Simulation summary

| compound | space group | case | functional | remark | formation enthalpy [eV] |
|---|---|---|---|---|---|
| CaF2 | Pnma | neutral F vacancy (3-fold site), 24-atom cell, Ca-rich | GGA-PBE | doubtful: it includes the strain energy of another functional's geometry | 0.83 |
| Ta2NbN3 | P-62c | neutral O interstitial, 36-atom cell, from the pure elements | r²SCAN | doubtful: it includes the strain energy of another functional's geometry | -2.09 |
| Si4 Ta1 Ti3 | #47 | neutral Ta_Si (site 1 of 2), 32-atom cell, from the pure elements | MACE-MPA-0 (machine-learned potential) | - | 0.67 |
| Co3 Ni1 Si8 | #47 | neutral Vac_Co (site 1 of 2), 24-atom cell, from the pure elements | LDA | doubtful: it includes the strain energy of another functional's geometry | 3.04 |
| Pb1 Se2 Sn1 | #166 | neutral Li_i, 28-atom cell, from the pure elements | r²SCAN+rVV10 | doubtful: it includes the strain energy of another functional's geometry | -0.32 |
| C2 Cr1 N2 W3 | #42 | neutral Vac_W (next to 4 C and 2 N), under -2.4% of biaxial strain in the (001) plane (on the ordered crystal's own axes), 24-atom cell, from the pure elements | MACE-MPA-0 (machine-learned potential) | - | 2.08 |
| N6 Nb1 Ta5 | #8 | neutral N_i, 24-atom cell, from the pure elements | GGA-PBE | - | 1.04 |
| C2 Ge1 Si2 Sn1 | #156 | neutral Vac_Sn, 24-atom cell, from the pure elements | PW91 | doubtful: it includes the strain energy of another functional's geometry | 3.12 |
| Co7 Si6 Zr4 | #229 | neutral Vac_Zr, 34-atom cell, from the pure elements | GGA-PBEsol | - | 4.13 |
| In2Al3P5 | Cm | neutral Al vacancy (site 1 of 2), 30-atom cell, from the pure elements | GGA-PBEsol | - | 5.02 |
| Mg2 O3 Zn1 | #2 | neutral Vac_Mg (site 1 of 2), 24-atom cell, from the pure elements | LAK | doubtful: it includes the strain energy of another functional's geometry | 8.19 |
| Hf3 S8 Ti1 | #10 | neutral Vac_S (site 2 of 3), 24-atom cell, from the pure elements | rev-vdW-DF2 | - | 3.02 |
| Ni1 Pd1 Si2 | #11 | neutral Ni_Si (6-fold site), 32-atom cell, from the pure elements | r²SCAN | doubtful: it includes the strain energy of another functional's geometry | 1.55 |
| rock-salt indium mononitride | - | neutral O_i, 32-atom cell, N-rich | MACE-MPA-0 (machine-learned potential) | - | 0.40 |
| Nb2 Si6 V1 | #21 | neutral Nb_V, 36-atom cell, from the pure elements | GGA-PBEsol | - | -0.32 |
| GaAl3As4 | Amm2 | neutral Al-on-As antisite (next to 4 Al), 32-atom cell, from the pure elements | SevenNet-l3i5 (machine-learned potential) | - | 2.91 |
| La1 Nb2 O8 Y1 | #5 | neutral O_i, 24-atom cell, from the pure elements | RPBE | doubtful: it includes the strain energy of another functional's geometry | 2.01 |
| spinel magnesium scandium sulfide | - | neutral Vac_Mg, 28-atom cell, from the pure elements | PET-MAD-S 1.6+D3(BJ) (machine-learned potential) | - | 5.81 |
| LaSbTe | P4/nmm | neutral Sb-on-Te antisite, 24-atom cell, from the pure elements | AM05 | doubtful: it includes the strain energy of another functional's geometry | 1.68 |
| SbI3 | P-31m | neutral Li interstitial, 24-atom cell, I-rich | SevenNet-0+D3(BJ) (machine-learned potential) | - | -2.41 |
| CuPt-ordered Ga2AsSb | R3m | neutral H interstitial, 28-atom cell, from the pure elements | GGA-PBE | - | 1.21 |
| Al1 Ga4 P5 | #44 | neutral Al_P (next to 4 Ga), 30-atom cell, from the pure elements | GGA-PBE | - | 3.02 |
| disilver sulfide (Ag2S) | #63 | neutral S_Ag (3-fold site), under -1% of biaxial strain in the (001) plane, 24-atom cell, S-rich | MACE-MPA-0 (machine-learned potential) | doubtful: it relaxed to a cell whose proportions differ from the given one's by over 8% | 1.19 |
| Bi1 Sb5 Te9 | #1 | neutral Sb_Te (site 9 of 9), 30-atom cell, from the pure elements | r²SCAN+rVV10 | doubtful: it includes the strain energy of another functional's geometry | 0.84 |